Calculations on the Y(OH)2(H2O)-OY(OH)2(H2O) cluster model of Y2O3 at the first transition state of yttrium–oxygen bond scission by HF2⁻ in water (3 further explicit waters, etchant at 1 mol/L, a path on which the metal first binds the new group; at this point: Y-F forms) with B3LYP-D4/C-PCM yield an Y–O(leaving group) distance of 2.224 angstrom, an imaginary frequency (absolute value) of 89 cm⁻¹, an Y-F distance (forming bond) of 3.060 angstrom and an angle between the forming bond and the leaving-group bond of 90 °. Calculations on the intermediate in the aqueous cleavage of the Y-O bond of YCl2(H2O)-OY(OH)2(H2O) (a cluster model of Y2O3) by F⁻ (3 further explicit waters, etchant at 1 mol/L, a path on which the metal first binds the new group; at this point: with the bond whole and a new group other than water on the metal) with B3LYP-D4/C-PCM yield an Y–O(leaving group) distance of 2.262 angstrom, an Y-F bond length (entering group) of 2.135 angstrom and an angle subtended at the central atom by the added group and the leaving group of 91 °. With B3LYP-D4/C-PCM, we obtain for the intermediate of the Y(OH)2(H2O)-OY(OH)2(H2O) + HCl reaction (Y2O3 cluster model, Y–O cleavage, in water) (3 further explicit waters, etchant at 1 mol/L, its parts already together, a path on which the metal first binds the new group; at this point: with the bond whole and a new group other than water on the metal) an Y–O(leaving group) distance of 2.238 angstrom, an Y-Cl bond length (entering group) of 2.639 angstrom and an angle subtended at the central atom by the added group and the leaving group of 130 °. With ωB97X-D3(BJ), we obtain for gaseous Y(OMe)2 (name: dimethoxoyttrium) a centre-to-ligand Y–O distance of 2.000 angstrom and an O-Y-O bond angle of 120 °.